Relaxed structures from a DFT study of a Ga vacancy near the interface of pseudomorphic Al0.5Ga0.5N on GaN(0001)

They can include metastable forms and reference structures, such as a clean host or a free molecule. Learned potentials proposed many of the starting structures, and made any amorphous part.

A periodic cell (Al40Ga119N160, charge +4, net moment 1 μB), relaxed in r2SCAN:
319
Lattice="12.7344 0 0 0 11.0283 0 0 0 25.6158" pbc="T T T"
N 3.18 1.841 0.687
N 6.367 1.842 0.729
N 9.546 1.841 0.684
N 12.732 1.841 0.726
N 1.586 4.599 0.686
N 4.774 4.601 0.731
N 7.954 4.599 0.684
N 11.138 4.601 0.725
N 3.183 7.36 0.728
N 6.364 7.355 0.686
N 9.547 7.357 0.729
N 12.727 7.357 0.683
N 1.591 10.113 0.729
N 4.772 10.111 0.686
N 7.957 10.113 0.73
N 11.137 10.112 0.684
Ga 1.596 0.925 1.34
Ga 4.773 0.918 1.329
Ga 7.967 0.924 1.344
Ga 11.137 0.919 1.33
Ga 0.001 3.681 1.336
Ga 3.178 3.677 1.329
Ga 6.375 3.682 1.341
Ga 9.544 3.676 1.33
Ga 1.586 6.439 1.325
Ga 4.782 6.442 1.342
Ga 7.953 6.433 1.334
Ga 11.147 6.44 1.341
Ga 3.19 9.198 1.345
Ga 6.363 9.19 1.334
Ga 9.557 9.196 1.344
Ga 12.729 9.192 1.331
N 1.585 0.924 3.299
N 4.771 0.921 3.293
N 7.957 0.923 3.302
N 11.134 0.923 3.293
N 3.172 3.682 3.296
N 6.364 3.68 3.3
N 9.538 3.68 3.292
N 12.719 3.68 3.291
N 1.582 6.449 3.286
N 4.771 6.444 3.301
N 7.948 6.437 3.298
N 11.136 6.44 3.298
N 3.18 9.2 3.306
N 6.359 9.193 3.298
N 9.547 9.195 3.301
N 12.726 9.198 3.294
Ga 3.177 1.838 3.907
Ga 6.362 1.84 3.916
Ga 9.545 1.845 3.923
Ga 12.723 1.842 3.914
Ga 1.567 4.611 3.893
Ga 4.771 4.604 3.904
Ga 7.951 4.601 3.925
Ga 11.125 4.602 3.916
Ga 3.174 7.36 3.917
Ga 6.36 7.359 3.93
Ga 9.54 7.356 3.923
Ga 12.72 7.363 3.92
Ga 1.581 10.114 3.922
Ga 4.771 10.115 3.926
Ga 7.952 10.111 3.922
Ga 11.133 10.116 3.925
N 1.55 4.621 5.847
N 3.179 1.839 5.876
N 6.368 1.839 5.884
N 9.548 1.845 5.884
N 12.728 1.842 5.883
N 4.771 4.605 5.875
N 7.946 4.6 5.891
N 11.12 4.603 5.878
N 3.178 7.362 5.888
N 6.356 7.359 5.899
N 9.538 7.354 5.885
N 12.717 7.367 5.881
N 1.584 10.118 5.893
N 4.771 10.118 5.894
N 7.953 10.108 5.885
N 11.133 10.116 5.885
Ga 3.143 3.701 6.395
Ga 1.583 0.927 6.491
Ga 4.779 0.927 6.492
Ga 7.966 0.915 6.499
Ga 11.135 0.922 6.505
Ga 6.362 3.673 6.491
Ga 9.538 3.68 6.511
Ga 12.708 3.685 6.484
Ga 4.766 6.441 6.495
Ga 7.953 6.437 6.512
Ga 11.13 6.439 6.506
Ga 1.573 6.453 6.485
Ga 3.179 9.2 6.507
Ga 6.364 9.199 6.513
Ga 9.546 9.19 6.509
Ga 12.721 9.199 6.507
N 3.102 3.725 8.335
N 1.604 0.945 8.504
N 4.776 0.946 8.487
N 7.978 0.904 8.461
N 11.146 0.921 8.47
N 6.341 3.663 8.487
N 9.524 3.68 8.477
N 12.699 3.681 8.453
N 4.757 6.417 8.511
N 7.943 6.434 8.479
N 11.133 6.436 8.473
N 1.576 6.463 8.452
N 3.182 9.203 8.483
N 6.354 9.197 8.485
N 9.552 9.183 8.474
N 12.732 9.206 8.474
Ga 3.183 1.929 8.935
Ga 4.697 4.555 8.936
Ga 1.549 4.621 9.019
Ga 6.413 1.812 9.096
Ga 9.557 1.841 9.092
Ga 12.72 1.853 9.076
Ga 7.937 4.601 9.098
Ga 11.115 4.601 9.096
Ga 9.542 7.349 9.104
Ga 3.161 7.364 9.081
Ga 6.362 7.356 9.085
Ga 12.717 7.365 9.088
Ga 1.586 10.118 9.078
Ga 4.769 10.128 9.096
Ga 7.968 10.098 9.096
Ga 11.136 10.113 9.097
N 3.944 2.519 10.815
N 4.568 3.597 10.815
N 1.392 4.719 10.958
N 6.522 1.745 11.065
N 9.585 1.845 11.053
N 12.733 1.855 11.052
N 7.903 4.59 11.063
N 11.115 4.59 11.062
N 9.539 7.327 11.067
N 3.163 7.381 11.061
N 6.368 7.362 11.055
N 12.728 7.351 11.054
N 1.585 10.116 11.056
N 7.991 10.074 11.06
N 11.148 10.108 11.063
N 4.765 10.162 11.068
Ga 8.065 0.86 11.723
Ga 11.113 0.907 11.719
Ga 6.453 3.531 11.749
Ga 9.535 3.671 11.716
Ga 12.695 3.675 11.724
Ga 7.958 6.42 11.73
Ga 11.132 6.423 11.704
Ga 1.582 6.468 11.74
Ga 6.398 9.237 11.718
Ga 9.567 9.156 11.709
Ga 12.697 9.156 11.72
Ga 3.178 9.256 11.722
Ga 1.301 0.773 11.819
Ga 4.943 0.928 11.765
Ga 4.765 6.786 11.818
N 11.177 6.449 13.649
N 1.634 0.936 13.651
N 4.762 0.899 13.679
N 8.013 0.924 13.665
N 11.129 0.903 13.675
N 0.027 3.696 13.652
N 6.402 3.681 13.655
N 9.516 3.654 13.672
N 1.56 6.424 13.679
N 7.93 6.411 13.68
N 4.809 6.452 13.658
N 3.223 9.204 13.656
N 6.342 9.169 13.67
N 9.594 9.202 13.653
N 12.712 9.175 13.674
N 3.152 3.659 13.913
Al 3.203 1.795 14.293
Ga 6.403 1.823 14.32
Al 9.562 1.838 14.286
Ga 12.719 1.862 14.319
Al 1.546 4.623 14.291
Ga 4.811 4.595 14.297
Al 7.973 4.597 14.282
Ga 11.129 4.603 14.292
Ga 3.161 7.356 14.323
Al 6.402 7.36 14.297
Ga 9.561 7.352 14.293
Al 12.721 7.355 14.28
Ga 1.597 10.077 14.318
Al 4.789 10.095 14.287
Ga 7.981 10.101 14.301
Al 11.145 10.108 14.28
N 3.155 1.807 16.167
N 9.526 1.818 16.165
N 0.036 1.855 16.243
N 6.405 1.852 16.246
N 1.555 4.581 16.171
N 4.816 4.617 16.237
N 7.928 4.573 16.16
N 11.174 4.61 16.234
N 6.336 7.333 16.165
N 12.704 7.334 16.161
N 3.217 7.371 16.245
N 9.583 7.366 16.236
N 1.626 10.126 16.242
N 4.748 10.089 16.162
N 7.993 10.122 16.241
N 11.114 10.089 16.162
Al 1.596 0.919 16.831
Ga 4.779 0.908 16.836
Al 7.976 0.917 16.824
Ga 11.134 0.909 16.831
Al -0.001 3.679 16.827
Ga 3.177 3.672 16.824
Al 6.384 3.678 16.826
Ga 9.546 3.669 16.827
Ga 1.579 6.435 16.837
Al 4.787 6.441 16.828
Ga 7.958 6.425 16.828
Al 11.148 6.434 16.819
Al 3.197 9.197 16.829
Ga 6.367 9.186 16.832
Al 9.561 9.188 16.82
Ga 12.722 9.183 16.831
N 1.629 0.939 18.706
N 7.997 0.938 18.704
N 0.036 3.696 18.705
N 6.403 3.696 18.704
N 4.811 6.453 18.705
N 11.18 6.453 18.701
N 3.221 9.211 18.706
N 9.589 9.21 18.702
N 4.746 0.9 18.775
N 11.114 0.901 18.773
N 3.154 3.657 18.766
N 9.52 3.658 18.772
N 1.562 6.416 18.775
N 7.928 6.414 18.771
N 6.337 9.172 18.774
N 12.705 9.172 18.773
Al 9.548 1.836 19.35
Ga 0.008 1.843 19.355
Al 3.181 1.836 19.352
Ga 6.38 1.842 19.354
Al 1.588 4.592 19.35
Ga 4.785 4.599 19.354
Al 7.956 4.593 19.35
Ga 11.15 4.601 19.352
Al 6.365 7.349 19.351
Al 12.728 7.35 19.351
Ga 3.193 7.357 19.356
Ga 9.561 7.357 19.35
Ga 1.601 10.113 19.356
Al 4.774 10.106 19.354
Ga 7.971 10.113 19.352
Al 11.139 10.106 19.35
N 3.149 1.82 21.236
N 9.516 1.819 21.236
N 1.557 4.576 21.235
N 7.923 4.576 21.236
N 6.332 7.333 21.236
N 12.699 7.333 21.236
N 4.741 10.09 21.238
N 11.107 10.09 21.236
N 0.032 1.857 21.307
N 6.398 1.857 21.306
N 4.806 4.614 21.305
N 11.173 4.614 21.305
N 3.215 7.371 21.307
N 9.581 7.371 21.304
N 1.623 10.129 21.307
N 7.99 10.128 21.305
Al 1.597 0.923 21.874
Ga 4.767 0.915 21.874
Al 7.964 0.922 21.873
Ga 11.133 0.915 21.872
Al 0.004 3.681 21.873
Ga 3.175 3.672 21.874
Al 6.372 3.68 21.873
Ga 9.541 3.672 21.871
Ga 1.582 6.429 21.873
Al 4.78 6.437 21.874
Ga 7.95 6.429 21.872
Al 11.146 6.437 21.872
Al 3.188 9.195 21.874
Ga 6.359 9.186 21.873
Al 9.555 9.193 21.873
Ga 12.725 9.187 21.872
N 1.625 0.942 23.769
N 4.739 0.902 23.833
N 7.992 0.942 23.768
N 11.105 0.902 23.831
N 0.032 3.7 23.768
N 3.146 3.659 23.833
N 6.399 3.699 23.769
N 9.513 3.659 23.83
N 1.555 6.417 23.832
N 7.922 6.416 23.831
N 4.808 6.456 23.77
N 11.174 6.457 23.767
N 3.217 9.214 23.769
N 6.33 9.173 23.832
N 9.583 9.213 23.768
N 12.697 9.174 23.831
Ga 0 1.842 24.384
Al 3.178 1.84 24.397
Ga 6.369 1.843 24.386
Al 9.545 1.84 24.395
Al 1.585 4.597 24.396
Ga 4.776 4.6 24.387
Al 7.953 4.597 24.395
Ga 11.142 4.601 24.384
Ga 3.185 7.358 24.386
Al 6.362 7.354 24.396
Ga 9.55 7.357 24.386
Al 12.727 7.355 24.394
Ga 1.593 10.114 24.386
Al 4.77 10.11 24.397
Ga 7.96 10.114 24.387
Al 11.136 10.111 24.395

A periodic cell (Al40Ga119N160, net moment 1 μB), relaxed in r2SCAN:
319
Lattice="12.7344 0 0 0 11.0283 0 0 0 25.6158" pbc="T T T"
N 0.001 1.84 0.727
N 3.181 1.838 0.681
N 6.369 1.84 0.728
N 9.549 1.838 0.682
N 1.589 4.595 0.681
N 4.777 4.597 0.727
N 7.957 4.595 0.682
N 11.143 4.598 0.727
N 3.185 7.354 0.727
N 6.365 7.352 0.682
N 9.552 7.354 0.728
N 12.732 7.352 0.682
N 1.592 10.111 0.727
N 4.773 10.109 0.682
N 7.96 10.111 0.728
N 11.14 10.109 0.682
Ga 4.769 0.917 1.338
Ga 11.136 0.917 1.339
Ga 3.177 3.674 1.337
Ga 9.545 3.674 1.339
Ga 1.585 6.431 1.338
Ga 7.953 6.431 1.339
Ga 3.188 9.195 1.35
Ga 6.361 9.188 1.339
Ga 12.728 9.188 1.339
Ga 1.596 0.923 1.35
Ga 7.964 0.923 1.351
Ga 0.004 3.681 1.35
Ga 6.372 3.681 1.35
Ga 4.78 6.438 1.35
Ga 11.147 6.437 1.352
Ga 9.556 9.194 1.352
N 1.592 0.921 3.303
N 4.773 0.919 3.295
N 7.961 0.92 3.304
N 11.139 0.918 3.297
N 0.001 3.679 3.303
N 3.181 3.676 3.295
N 6.369 3.679 3.303
N 9.549 3.676 3.297
N 1.589 6.434 3.295
N 4.777 6.436 3.303
N 7.957 6.433 3.297
N 11.144 6.435 3.305
N 3.185 9.193 3.303
N 6.365 9.191 3.297
N 9.552 9.192 3.306
N 12.731 9.19 3.297
Ga 3.184 1.84 3.933
Ga 6.367 1.838 3.93
Ga 9.552 1.84 3.938
Ga 12.732 1.839 3.931
Ga 1.591 4.597 3.934
Ga 4.774 4.596 3.93
Ga 7.961 4.597 3.936
Ga 11.142 4.596 3.934
Ga 0 7.354 3.938
Ga 3.181 7.354 3.931
Ga 6.368 7.354 3.936
Ga 9.55 7.352 3.936
Ga 1.59 10.109 3.932
Ga 4.776 10.11 3.936
Ga 7.958 10.11 3.934
Ga 11.143 10.111 3.938
N 3.183 1.839 5.888
N 6.368 1.838 5.886
N 9.551 1.839 5.893
N 12.732 1.839 5.886
N 1.591 4.597 5.888
N 4.776 4.597 5.887
N 7.961 4.597 5.892
N 11.142 4.596 5.891
N 0 7.353 5.893
N 3.182 7.356 5.887
N 6.369 7.354 5.891
N 9.551 7.352 5.893
N 1.59 10.109 5.889
N 4.775 10.11 5.891
N 7.959 10.109 5.892
N 11.143 10.11 5.894
Ga 1.588 0.92 6.52
Ga 4.776 0.92 6.519
Ga 7.959 0.919 6.525
Ga 11.143 0.92 6.527
Ga 0.001 3.677 6.527
Ga 3.182 3.679 6.517
Ga 6.368 3.676 6.519
Ga 9.552 3.678 6.528
Ga 1.592 6.434 6.527
Ga 4.773 6.437 6.519
Ga 7.959 6.434 6.528
Ga 11.143 6.433 6.53
Ga 0 9.19 6.529
Ga 3.182 9.192 6.527
Ga 6.366 9.192 6.527
Ga 9.55 9.19 6.527
N 1.586 0.922 8.474
N 4.778 0.923 8.472
N 7.958 0.918 8.485
N 11.141 0.918 8.483
N 0.002 3.674 8.479
N 3.182 3.679 8.472
N 6.368 3.673 8.473
N 9.551 3.677 8.484
N 1.596 6.435 8.477
N 4.77 6.44 8.473
N 7.956 6.433 8.485
N 11.144 6.432 8.488
N 0 9.19 8.484
N 3.182 9.197 8.486
N 6.365 9.192 8.484
N 9.549 9.188 8.486
Ga 6.365 1.839 9.113
Ga 9.552 1.839 9.115
Ga 12.732 1.841 9.116
Ga 3.182 1.853 9.098
Ga 1.602 4.592 9.145
Ga 4.763 4.592 9.098
Ga 7.957 4.594 9.115
Ga 11.149 4.591 9.123
Ga 0.007 7.349 9.121
Ga 9.55 7.348 9.12
Ga 3.179 7.355 9.116
Ga 6.362 7.352 9.115
Ga 1.589 10.116 9.118
Ga 4.774 10.117 9.115
Ga 7.957 10.107 9.117
Ga 11.143 10.109 9.116
N 3.185 1.659 11.007
N 1.504 4.651 11.041
N 4.935 4.69 11.007
N 6.374 1.832 11.077
N 9.55 1.837 11.072
N 12.719 1.835 11.078
N 7.964 4.593 11.074
N 11.134 4.588 11.082
N 9.547 7.347 11.08
N 0 7.361 11.076
N 3.177 7.368 11.078
N 6.369 7.362 11.074
N 1.579 10.11 11.08
N 4.781 10.113 11.075
N 7.958 10.107 11.078
N 11.139 10.111 11.073
Ga 1.566 0.93 11.714
Ga 4.796 0.926 11.728
Ga 7.967 0.915 11.706
Ga 11.135 0.918 11.716
Ga 0.026 3.675 11.705
Ga 6.375 3.655 11.716
Ga 9.553 3.671 11.717
Ga 1.603 6.417 11.714
Ga 7.953 6.429 11.713
Ga 11.149 6.428 11.701
Ga 4.756 6.457 11.712
Ga 3.179 9.203 11.704
Ga 6.369 9.194 11.717
Ga 9.552 9.186 11.704
Ga 12.725 9.189 11.716
N 1.615 0.935 13.663
N 4.751 0.896 13.688
N 7.989 0.937 13.662
N 11.108 0.902 13.686
N 0.021 3.693 13.664
N 6.403 3.69 13.664
N 9.516 3.656 13.685
N 1.555 6.428 13.687
N 7.925 6.414 13.683
N 4.804 6.461 13.662
N 11.171 6.452 13.659
N 3.213 9.212 13.661
N 6.338 9.173 13.684
N 9.58 9.209 13.66
N 12.697 9.176 13.685
N 3.153 3.659 13.938
Al 3.183 1.788 14.274
Ga 6.371 1.837 14.287
Al 9.55 1.838 14.267
Ga 12.73 1.842 14.282
Al 1.547 4.624 14.265
Ga 4.809 4.619 14.276
Al 7.963 4.596 14.266
Ga 11.136 4.597 14.275
Ga 3.178 7.357 14.281
Al 6.37 7.356 14.265
Ga 9.55 7.353 14.275
Al 12.727 7.359 14.263
Ga 1.586 10.105 14.277
Al 4.777 10.102 14.267
Ga 7.961 10.111 14.279
Al 11.138 10.112 14.266
N 3.149 1.809 16.171
N 9.515 1.819 16.163
N 0.026 1.855 16.24
N 6.396 1.855 16.242
N 1.548 4.583 16.168
N 4.811 4.618 16.243
N 7.925 4.577 16.161
N 11.168 4.613 16.236
N 6.333 7.335 16.161
N 12.697 7.335 16.16
N 3.211 7.372 16.239
N 9.578 7.37 16.235
N 1.618 10.126 16.237
N 4.742 10.09 16.162
N 7.987 10.127 16.238
N 11.106 10.091 16.162
Al 1.588 0.918 16.807
Ga 4.772 0.911 16.813
Al 7.964 0.921 16.805
Ga 11.131 0.914 16.808
Ga 3.173 3.674 16.8
Al 6.375 3.679 16.806
Ga 9.541 3.672 16.808
Al 12.731 3.678 16.805
Ga 1.58 6.437 16.809
Al 4.779 6.442 16.805
Ga 7.95 6.429 16.806
Al 11.144 6.437 16.801
Al 3.186 9.195 16.804
Ga 6.359 9.186 16.808
Al 9.553 9.193 16.802
Ga 12.722 9.186 16.807
N 1.624 0.94 18.698
N 7.993 0.94 18.698
N 0.032 3.697 18.697
N 6.401 3.697 18.698
N 4.809 6.456 18.697
N 11.175 6.454 18.695
N 3.217 9.212 18.697
N 9.584 9.211 18.696
N 4.743 0.901 18.769
N 11.108 0.901 18.767
N 3.15 3.658 18.761
N 9.517 3.658 18.766
N 1.558 6.417 18.767
N 7.925 6.415 18.765
N 6.334 9.172 18.766
N 12.7 9.173 18.766
Ga 0.005 1.843 19.338
Al 3.177 1.837 19.335
Ga 6.374 1.843 19.339
Al 9.545 1.836 19.337
Al 1.585 4.593 19.334
Ga 4.78 4.6 19.336
Al 7.954 4.594 19.337
Ga 11.148 4.601 19.337
Ga 3.189 7.358 19.338
Al 6.362 7.351 19.337
Ga 9.557 7.357 19.337
Al 12.727 7.351 19.336
Ga 1.597 10.114 19.338
Al 4.769 10.107 19.338
Ga 7.966 10.114 19.338
Al 11.136 10.107 19.336
N 3.147 1.819 21.226
N 9.514 1.819 21.228
N 1.555 4.575 21.225
N 7.922 4.576 21.227
N 6.331 7.333 21.227
N 12.697 7.333 21.227
N 4.739 10.089 21.228
N 11.105 10.089 21.227
N 0.03 1.857 21.298
N 6.397 1.857 21.298
N 4.805 4.614 21.296
N 11.172 4.614 21.297
N 3.213 7.371 21.297
N 9.581 7.371 21.297
N 1.622 10.128 21.298
N 7.989 10.128 21.298
Al 1.595 0.923 21.868
Ga 4.765 0.915 21.867
Al 7.962 0.923 21.869
Ga 11.132 0.915 21.868
Al 0.003 3.68 21.868
Ga 3.173 3.672 21.867
Al 6.37 3.68 21.868
Ga 9.541 3.672 21.868
Ga 1.581 6.429 21.866
Al 4.779 6.437 21.868
Ga 7.949 6.429 21.868
Al 11.145 6.437 21.868
Al 3.187 9.194 21.869
Ga 6.357 9.186 21.868
Al 9.554 9.194 21.869
Ga 12.724 9.186 21.867
N 1.627 0.941 23.761
N 4.74 0.9 23.824
N 7.994 0.941 23.762
N 11.107 0.9 23.825
N 0.035 3.698 23.761
N 3.148 3.657 23.824
N 6.402 3.698 23.762
N 9.515 3.657 23.825
N 1.556 6.414 23.824
N 7.924 6.415 23.825
N 4.811 6.455 23.761
N 11.177 6.455 23.762
N 3.219 9.212 23.762
N 6.332 9.171 23.825
N 9.586 9.212 23.762
N 12.699 9.171 23.825
Ga 0.004 1.842 24.393
Al 3.18 1.838 24.4
Ga 6.372 1.842 24.393
Al 9.547 1.838 24.401
Al 1.588 4.595 24.4
Ga 4.78 4.599 24.393
Al 7.955 4.595 24.401
Ga 11.147 4.599 24.393
Ga 3.188 7.356 24.392
Al 6.364 7.352 24.401
Ga 9.555 7.356 24.394
Al 12.73 7.352 24.401
Ga 1.596 10.113 24.393
Al 4.772 10.109 24.401
Ga 7.963 10.113 24.393
Al 11.139 10.108 24.401

A periodic cell (Al40Ga119N160, charge +4, net moment 1 μB), relaxed in r2SCAN:
319
Lattice="12.7344 0 0 0 11.0283 0 0 0 25.6158" pbc="T T T"
N 0.004 1.84 0.73
N 3.184 1.839 0.691
N 6.372 1.841 0.734
N 9.554 1.837 0.686
N 1.595 4.595 0.691
N 4.781 4.598 0.739
N 7.961 4.593 0.69
N 11.149 4.597 0.729
N 0.002 7.353 0.687
N 3.189 7.356 0.736
N 6.367 7.352 0.691
N 9.558 7.353 0.73
N 1.596 10.111 0.731
N 4.775 10.109 0.686
N 7.964 10.111 0.73
N 11.146 10.109 0.688
Ga 1.602 0.922 1.349
Ga 4.777 0.915 1.333
Ga 7.974 0.922 1.346
Ga 11.146 0.916 1.338
Ga 0.012 3.678 1.348
Ga 3.185 3.674 1.34
Ga 9.557 3.673 1.334
Ga 1.592 6.432 1.335
Ga 7.963 6.432 1.332
Ga 11.158 6.436 1.349
Ga 0.003 9.187 1.339
Ga 6.368 9.191 1.334
Ga 9.565 9.194 1.346
Ga 6.381 3.68 1.351
Ga 4.787 6.439 1.352
Ga 3.195 9.197 1.351
N 1.597 0.924 3.309
N 4.779 0.92 3.3
N 7.97 0.924 3.307
N 11.151 0.922 3.304
N 0.01 3.678 3.308
N 3.191 3.68 3.314
N 6.378 3.681 3.321
N 9.563 3.678 3.3
N 1.595 6.437 3.301
N 4.783 6.441 3.322
N 7.967 6.438 3.298
N 11.156 6.436 3.31
N 0.007 9.191 3.305
N 3.19 9.2 3.314
N 6.37 9.199 3.3
N 9.562 9.195 3.305
Ga 0.004 1.842 3.94
Ga 3.187 1.834 3.924
Ga 6.371 1.832 3.922
Ga 9.56 1.842 3.932
Ga 1.59 4.603 3.925
Ga 4.782 4.601 3.926
Ga 7.978 4.603 3.921
Ga 11.153 4.598 3.935
Ga 0.007 7.357 3.941
Ga 3.177 7.362 3.926
Ga 6.382 7.365 3.921
Ga 9.561 7.357 3.927
Ga 1.591 10.117 3.938
Ga 4.78 10.117 3.937
Ga 7.967 10.113 3.926
Ga 11.15 10.113 3.935
N 0.013 1.847 5.912
N 3.188 1.836 5.893
N 6.373 1.829 5.897
N 9.564 1.844 5.894
N 1.596 4.604 5.893
N 4.793 4.606 5.934
N 7.99 4.606 5.889
N 11.167 4.599 5.903
N 0.02 7.354 5.908
N 3.179 7.366 5.902
N 6.39 7.374 5.89
N 9.569 7.356 5.89
N 1.597 10.124 5.907
N 4.78 10.126 5.907
N 7.972 10.114 5.891
N 11.157 10.111 5.896
Ga 1.6 0.928 6.542
Ga 4.772 0.931 6.534
Ga 7.979 0.918 6.513
Ga 11.154 0.918 6.521
Ga 0.017 3.681 6.541
Ga 3.166 3.666 6.456
Ga 6.422 3.663 6.456
Ga 9.582 3.678 6.518
Ga 1.599 6.428 6.539
Ga 7.982 6.447 6.51
Ga 11.158 6.438 6.524
Ga 4.789 6.487 6.458
Ga 0.01 9.193 6.529
Ga 3.186 9.209 6.523
Ga 6.379 9.214 6.517
Ga 9.566 9.194 6.516
N 7.966 0.928 8.48
N 11.152 0.916 8.482
N 1.622 0.951 8.528
N 4.753 0.96 8.525
N 0.051 3.684 8.527
N 3.21 3.69 8.463
N 6.414 3.677 8.479
N 9.582 3.682 8.484
N 1.618 6.398 8.528
N 7.974 6.447 8.476
N 11.164 6.436 8.489
N 4.795 6.473 8.482
N 0.02 9.186 8.494
N 3.189 9.202 8.492
N 6.364 9.218 8.485
N 9.56 9.193 8.48
Ga 4.812 4.616 8.675
Ga 6.378 1.831 9.091
Ga 9.566 1.84 9.106
Ga 12.728 1.833 9.125
Ga 8.008 4.618 9.086
Ga 11.177 4.602 9.115
Ga 0.021 7.345 9.122
Ga 3.181 7.372 9.096
Ga 6.404 7.385 9.086
Ga 9.576 7.36 9.11
Ga 1.596 10.126 9.117
Ga 4.771 10.136 9.116
Ga 7.975 10.115 9.098
Ga 11.155 10.104 9.112
Ga 3.182 1.907 9.164
Ga 1.655 4.564 9.165
N 7.99 4.621 11.048
N 6.391 7.384 11.05
N 6.348 1.845 11.055
N 9.543 1.839 11.065
N 12.684 1.811 11.076
N 11.204 4.59 11.075
N 0.07 7.291 11.08
N 9.569 7.338 11.07
N 3.181 7.361 11.06
N 7.965 10.106 11.06
N 11.153 10.077 11.068
N 1.589 10.151 11.076
N 4.742 10.198 11.079
N 3.078 2.142 11.229
N 1.812 4.358 11.231
Ga 7.987 0.887 11.71
Ga 11.117 0.88 11.726
Ga 1.523 0.954 11.746
Ga 0.011 3.606 11.746
Ga 9.625 3.667 11.722
Ga 11.17 6.427 11.716
Ga 7.985 6.455 11.734
Ga 0.012 9.165 11.723
Ga 9.562 9.173 11.71
Ga 3.156 9.258 11.72
Ga 6.365 9.275 11.722
Ga 4.735 1.02 11.753
Ga 6.676 3.522 11.794
N 3.056 3.604 11.77
Ga 1.654 6.369 11.755
Ga 4.788 6.783 11.799
N 3.049 3.598 13.37
N 7.963 0.932 13.647
N 6.379 3.688 13.632
N 4.792 6.442 13.634
N 1.573 0.904 13.666
N 4.72 0.9 13.677
N 11.079 0.882 13.679
N 9.493 3.651 13.668
N 12.715 3.665 13.667
N 1.553 6.396 13.68
N 7.917 6.413 13.674
N 11.161 6.438 13.656
N 3.199 9.194 13.652
N 6.315 9.166 13.668
N 9.564 9.199 13.652
N 12.688 9.151 13.675
Al 3.132 1.792 14.217
Al 1.527 4.575 14.217
Ga 4.721 4.564 14.174
Ga 6.347 1.803 14.308
Al 9.531 1.827 14.277
Ga 12.69 1.812 14.308
Al 7.961 4.61 14.288
Ga 11.114 4.591 14.299
Al 12.713 7.34 14.275
Ga 3.143 7.354 14.31
Al 6.381 7.354 14.288
Ga 9.551 7.352 14.293
Ga 1.561 10.085 14.299
Al 4.756 10.098 14.276
Ga 7.953 10.099 14.293
Al 11.125 10.093 14.275
N 3.127 1.829 16.101
N 1.556 4.551 16.102
N 4.766 4.591 16.131
N 0.005 1.841 16.239
N 6.378 1.848 16.229
N 9.498 1.81 16.158
N 7.905 4.569 16.155
N 11.154 4.603 16.236
N 6.316 7.324 16.154
N 12.691 7.318 16.156
N 3.199 7.36 16.23
N 9.565 7.36 16.235
N 1.608 10.115 16.235
N 4.724 10.086 16.153
N 7.971 10.118 16.232
N 11.095 10.076 16.159
Al 1.578 0.915 16.799
Ga 4.739 0.912 16.804
Al 7.95 0.913 16.816
Ga 11.112 0.899 16.823
Ga 3.155 3.66 16.8
Al 6.346 3.674 16.788
Ga 9.526 3.659 16.823
Al 12.725 3.666 16.799
Ga 1.567 6.407 16.805
Al 4.763 6.418 16.788
Ga 7.939 6.423 16.823
Al 11.133 6.427 16.815
Al 3.174 9.188 16.816
Ga 6.341 9.182 16.821
Al 9.542 9.184 16.815
Ga 12.71 9.173 16.822
N 1.62 0.934 18.684
N 7.978 0.934 18.698
N 0.027 3.692 18.685
N 3.141 3.651 18.744
N 6.38 3.695 18.674
N 4.798 6.435 18.673
N 11.165 6.447 18.698
N 3.208 9.2 18.696
N 9.572 9.204 18.699
N 4.725 0.897 18.751
N 11.097 0.893 18.769
N 9.504 3.651 18.767
N 1.55 6.401 18.752
N 7.914 6.408 18.765
N 6.321 9.164 18.764
N 12.692 9.164 18.767
Al 3.166 1.83 19.337
Ga 6.358 1.84 19.335
Al 9.533 1.828 19.344
Ga 12.732 1.837 19.336
Al 1.576 4.584 19.337
Ga 4.769 4.591 19.342
Al 7.938 4.585 19.336
Ga 11.14 4.593 19.34
Ga 3.181 7.344 19.335
Al 6.347 7.34 19.335
Al 12.72 7.341 19.339
Ga 9.547 7.351 19.346
Ga 1.589 10.108 19.34
Al 4.758 10.101 19.338
Ga 7.954 10.107 19.345
Al 11.127 10.099 19.343
N 3.141 1.816 21.226
N 9.507 1.813 21.232
N 1.551 4.569 21.226
N 7.912 4.569 21.226
N 6.321 7.326 21.226
N 12.695 7.325 21.229
N 4.733 10.087 21.228
N 11.1 10.083 21.232
N 0.025 1.852 21.295
N 6.388 1.854 21.294
N 4.797 4.608 21.297
N 11.167 4.607 21.298
N 3.208 7.364 21.293
N 9.573 7.364 21.302
N 1.616 10.124 21.298
N 7.981 10.122 21.302
Al 1.59 0.918 21.866
Ga 4.759 0.911 21.866
Al 7.955 0.918 21.866
Ga 11.128 0.91 21.865
Ga 3.167 3.667 21.869
Al 6.363 3.674 21.868
Ga 9.534 3.667 21.864
Al 12.733 3.674 21.866
Ga 1.578 6.423 21.866
Al 4.772 6.431 21.868
Ga 7.941 6.423 21.865
Al 11.142 6.431 21.866
Al 3.181 9.188 21.863
Ga 6.35 9.18 21.865
Al 9.548 9.188 21.869
Ga 12.72 9.18 21.865
N 1.624 0.938 23.766
N 4.737 0.899 23.83
N 7.989 0.939 23.766
N 11.105 0.898 23.828
N 0.033 3.695 23.766
N 3.146 3.655 23.832
N 6.397 3.695 23.768
N 9.512 3.656 23.829
N 1.555 6.411 23.83
N 7.92 6.412 23.83
N 4.806 6.451 23.768
N 11.175 6.452 23.765
N 3.215 9.208 23.764
N 6.328 9.168 23.829
N 9.582 9.209 23.768
N 12.697 9.169 23.828
Ga 0 1.839 24.384
Al 3.177 1.836 24.397
Ga 6.367 1.839 24.387
Al 9.545 1.836 24.393
Al 1.586 4.593 24.397
Ga 4.775 4.596 24.39
Al 7.953 4.592 24.396
Ga 11.143 4.596 24.384
Al 6.36 7.35 24.396
Ga 3.184 7.354 24.388
Ga 9.552 7.352 24.384
Al 12.729 7.35 24.394
Ga 1.592 10.11 24.385
Al 4.768 10.106 24.393
Ga 7.958 10.11 24.384
Al 11.137 10.107 24.395
